Computed values

[r2SCAN+rVV10] MeOH adsorbed on AlN(0001), with OH on three in four of the top Al atoms and H2O on the rest, coverage 1.00 per nm², intact (remark: the slab has an unscreened polarization field; the surface is metastable, as it has a lower form): total Bader charge summed over the adsorbate atoms, net of nuclear charge = 0.02 e, change in vacuum level on adsorption = -0.25 eV
[RPBE//rev-vdW-DF2] the reaction NH3* → NH2* + H* on Ru(10-15) precovered with 1.2 chd per nm², 1.69 nm² cell, chd: 1,3-cyclohexadiene: reaction barrier measured from the adsorbed reactant = 1.21 eV, reverse barrier height, Eb,rev, from products at infinite separation on the surface = 1.72 eV
[PBE0-D3(BJ)/SMD//B3LYP-D4] aqueous-phase reaction of H2O with GeH₂(GeH₃)-GeH₃ (Ge cluster model) that breaks the Ge-Ge bond, direct pathway with no adduct intermediate, in pure water, 6 extra water molecules treated explicitly (remark: this method missed its lab check; rough, as its top isn't a saddle; ωB97M-V's barriers for Ge and SiGe are far above those from measured etch rates): Gibbs free energy barrier at 25 °C (largest rise from the reactants or any preceding minimum) = 161.5 kJ mol⁻¹, log10 of the Eyring rate constant per bond (s⁻¹) in pure water at 25 °C = -15.5
[r2SCAN+rVV10//rev-vdW-DF2] N₂H₄* dissociation to NH₂NH* + H* on C₆H₆/Mo(110) with 1.7 C₆H₆ species/nm², in-plane cell area 1.75 nm² (remark: the same calculation in rev-vdW-DF2 missed its lab check on clean surfaces' barriers; the clean surface's cell may differ in width): coverage-induced shift of the transition-state energy from its clean-surface value, both relative to the gas phase = 0.30 eV
[ωB97M-V/SMD//B3LYP-D4] the aqueous cleavage of the Y-O bond of Y(OH)2(H2O)-OSi(OH)3 (a cluster model of a silicate of Y) by HF with H3O⁺, 3 further explicit waters, etchant at 1 mol/L, its parts already together, a path on which the metal first binds the new group (remark: this method missed its lab check; includes the metal's uptake of water; the metal may hold too few waters; forms with a further bridge, which can be much lower, were left out): electronic energy, with respect to the isolated reactants, of the intermediate with the bond unbroken and a new group other than H2O bound to the metal centre = -265.6 kJ mol⁻¹, ΔE_elec of the Y–O bond-breaking transition state TS2 vs. separated reactants = -222.9 kJ mol⁻¹
[r2SCAN] m-HfO₂, Y_Hf-Sc_Hf complex, charge 0, atom: O with 1 O at 1.49 Å, 1 Sc at 2.11 Å and 1 Hf at 2.21 Å, 2.1 Å from the defect: net Bader charge on O in the ground state = -0.71 e, Δq_Bader(O) relative to the pristine bulk = 0.58 e
[r2SCAN] AlNb₃ in Pm-3n, suspended (111)-oriented film, 1.09 nm in thickness,, 15-atomic-layer slab, Al termination on both surfaces, 300 K, current ∥ [10-1], atomic-sphere projection: ballistic conductance projected onto layer 7 from the top (Al), normalised to the total = 0.3 %, ballistic conductance projected onto layer 8 from the top (Nb), normalised to the total = 14.8 %, ballistic conductance projected onto layer 9 from the top (Al), normalised to the total = 0.3 %, ballistic conductance projected onto layer 10 from the top (Nb), normalised to the total = 13.6 %, ballistic conductance projected onto layer 11 from the top (Al), normalised to the total = 0.2 %, ballistic conductance projected onto layer 12 from the top (Nb), normalised to the total = 12.6 %
[HSE06 at r2SCAN's lattice] 4H-CSi in P6₃mc, B_Si-B_C complex, 4H polytype, charge 0, Cs symmetry, local vibrational mode: the 2nd highest of 2, mostly of atoms other than the defect's B and B, in a phonon gap (remark: its lab check passed, but had no case like this): harmonic vibrational wavenumber = 671 1/cm